First-principles data

When the dissociation of adsorbed SiCH₃ into adsorbed CH₃ and Si on C-precovered Mo(110) (12.5 C atoms per nm²) (surface cell area 1.12 nm²) is calculated with r2SCAN+rVV10//rev-vdW-DF2 (remark: the same calculation in rev-vdW-DF2 missed its lab check on clean surfaces' barriers; the surface itself rearranges; the layer rearranges into a lower form than its reference; an adsorbed state may be short-lived; the layer has a lower arrangement that the search missed; the barrier may be too high, as the path starts above the reactants' lowest state; counts from the reactant's rearranged layer; the top may be too high, as its layer is in a higher form than the reactant's; may include a further rebuilding of the surface; the barrier may be too low, as DFT didn't follow the whole path), the reverse activation barrier from the separately adsorbed products is 2.38 eV.
When Si₂H₆* + Cl* → SiH₃SiH₂* + HCl* over Rh(111) at an Cl precoverage of 4.0 per nm² (surface cell area 1.01 nm²) is calculated with RPBE//rev-vdW-DF2 (remark: an adsorbed state may be short-lived; a bond is so stretched that an adsorbate may be little more than its pieces; the path may rise further; only an estimate, as no saddle converged; further bonds break past the saddle; the top lies below the separated reactants or products), the reverse activation barrier from the separately adsorbed products is 1.74 eV.